We ran DFT-PBEsol on Ti-site Pb (PbTi) (site 1 of 4) in HfZr2Ti4N7 [R3m] (8.33% Pb) (remark: doubtful: this method may have relaxed the cell to another structure than the given one) and found that its DOS near EF (about ±0.4 eV) is 0.405 states/eV per atom.
We ran DFT-r2SCAN on a neutral C interstitial in Ru3Co [P-6m2] (36-atom cell) and found that its DOS near EF (about ±0.4 eV) is 0.840 states/eV per atom, its near-EF spin polarization is -10.70 % and its maximum local spin moment is 1.857 Bohr magnetons.
When Ge-site Sb (SbGe) in GaGe2Bi [I-42d] (1 in 16) is calculated with DFT-PBEsol, the DOS near EF (about ±0.4 eV) is 0.216 states/eV per atom.
When B-site P (PB) (site 2 of 3) in Mg2Al3B10 [P6/mmm] (2.5% P) is calculated with DFT-HSE06, the DOS near EF (about ±0.4 eV) is 0.085 states/eV per atom.
We ran DFT-HSE06 on NiAgRuCu2Al5 [Cm] and found that its DOS near EF (about ±0.4 eV) is 0.270 states/eV per atom.
We ran DFT-PBEsol on Ru-site Ni (NiRu) (8-fold site) in NbRu2RhAl2 [P4mm] (1 in 8) and found that its DOS near EF (about ±0.4 eV) is 0.489 states/eV per atom.
When Ti2NbMo5 [I4/mmm] is calculated with DFT-r2SCAN, the DOS near EF (about ±0.4 eV) is 1.019 states/eV per atom and the Ti3Mo5–Nb3Mo5 mixing energy (Im-3m endmembers as reference) is -4.685 meV/atom.
We ran DFT-r2SCAN on a neutral missing Se atom (VSe) (site 3 of 3) in PdNb2Se6 [C2/m] (27-atom cell) and found that its DOS near EF (about ±0.4 eV) is 0.305 states/eV per atom.
We ran DFT-HSE06 on Ga-site Sn (SnGa) in NbRhCoGa [I-4m2] (12.5% Sn) and found that its DOS near EF (about ±0.4 eV) is 0.376 states/eV per atom.
We ran SOGGA on Hf6MnAs2 [P31m] and found that its DOS near EF (about ±0.4 eV) is 0.796 states/eV per atom, its near-EF spin polarization is -0.48 % and its maximum local spin moment is 0.778 Bohr magnetons.
We ran LDA (VWN) on BaPbRhGe2 [Fmm2] and found that its DOS near EF (about ±0.4 eV) is 0.450 states/eV per atom.
When a neutral missing Pd atom (VPd) in La2PdAgGe2 [P-6m2] (24-atom cell) is calculated with DFT-PBEsol, the DOS near EF (about ±0.4 eV) is 0.695 states/eV per atom.
We ran r2SCAN+SOC on V5Au [Cmmm] and found that its DOS near EF (about ±0.4 eV) is 0.961 states/eV per atom.
When a neutral missing Ni atom (VNi) in TaRh2Ni [P4/mmm] (32-atom cell) is calculated with optPBE-vdW, the DOS near EF (about ±0.4 eV) is 0.717 states/eV per atom.
When Mg substituting for Mn in MnAl [Pm-3m] (1 in 16) is calculated with DFT-r2SCAN, the DOS near EF (about ±0.4 eV) is 0.488 states/eV per atom, the near-EF spin polarization is -40.55 % and the maximum local spin moment is 3.431 Bohr magnetons.
We ran DFT-PBEsol on Ca2Pt7ZnP3 [I-4m2] and found that its DOS near EF (about ±0.4 eV) is 0.325 states/eV per atom.
When a neutral Cu antisite on the Pd site (CuPd) in ZrTiPd2Cu2Al2 [P-4m2] (32-atom cell) is calculated with optPBE-vdW, the DOS near EF (about ±0.4 eV) is 0.427 states/eV per atom.
We ran N12 on Zr substituting for Ti (site 2 of 3) in Ti5MoCo4 [P4/mmm] (1 in 20) and found that its DOS near EF (about ±0.4 eV) is 1.140 states/eV per atom.
We ran r2SCAN+D3(BJ)-ATM on Hf3Zr3Ti2N8 [Cm] and found that its DOS near EF (about ±0.4 eV) is 0.357 states/eV per atom.
We ran MS-PBEl on the neutral N interstitial (N_{i}) in VNi6In [P4/mmm] (32-atom cell) and found that its DOS near EF (about ±0.4 eV) is 0.715 states/eV per atom.
When Si-site C (CSi) in NiSi (nickel monosilicide) [Pmmn] (1 in 16) is calculated with r2SCAN+SOC, the DOS near EF (about ±0.4 eV) is 0.266 states/eV per atom.
We ran DFT-PBEsol on a neutral In vacancy (10-fold site) in PtIn5 [I4/mcm] (24-atom cell) (remark: doubtful) and found that its DOS near EF (about ±0.4 eV) is 0.385 states/eV per atom.
We ran DFT-r2SCAN on a neutral missing Ga atom (Va_{Ga}) in V6RhGa [Pm-3] (32-atom cell) and found that its DOS near EF (about ±0.4 eV) is 1.037 states/eV per atom.
We ran DFT-HSE06 on Ni-site Fe (FeNi) in YbNi2B2C (ytterbium nickel borocarbide) [I4/mmm] (25% Fe) and found that its DOS near EF (about ±0.4 eV) is 0.362 states/eV per atom.